DFT results

Formula; Case; Theory; Remark; Result
unsupported (-111) nanosheet comprising 8 cationic layers of m-Hf0.5Zr0.5O2 (P21/c); layer-by-layer Hf/Zr alternation, 4 O per surface exchanged for F (2 F per O) in a 44 Å² cell; r2SCAN+rVV10; not checked against measurements; "effective coordination number in cation layer 7 (counted from the face with the higher vacuum level) 6.8; effective coordination number in cation layer 8 (counted from the face with the higher vacuum level) 6.7"
polar o-phase (Pca21) ZrO2 (101) film with 8 layers of metal ions and vacuum on both sides; polar along c, unpassivated, lateral cell optimized, areas and face polarities as cut; r2SCAN+rVV10; "not checked against measurements; the film left that phase as it relaxed, and what it became depends on the search"; "effective coordination number in cation layer 7 (counted from the polarization's positive face) 6.3; effective coordination number in cation layer 8 (counted from the polarization's positive face) 5.7"
polar o-phase (Pca21) HfO2 (001) film with 7 layers of metal ions and vacuum on both sides; c as the polar axis, unpassivated, surface polarity assigned as cleaved; r2SCAN+rVV10; "not checked against measurements; the film left that phase as it relaxed, and what it became depends on the search"; effective coordination number in cation layer 7 (counted from the polarization's positive face) 4.8